First-principles data

formula & symmetry & case & method & remark & ω_max(Γ) [cm-1] \\
\hline
InAlP₂ & #115 & - & r2SCAN meta-GGA & without LO-TO splitting & 430 \\
Ta2CoAl3 & R-3m & - & DFT-LDA & without LO-TO splitting & 557 \\
Pb₅Se₃Te₂ & #71 & external pressure of 4 GPa & r2SCAN meta-GGA & without LO-TO splitting & 152 \\
NaScAg₂Cl₆ & #146 & biaxially strained by +1.5% in the (0001) plane & r2SCAN meta-GGA & without LO-TO splitting & 280 \\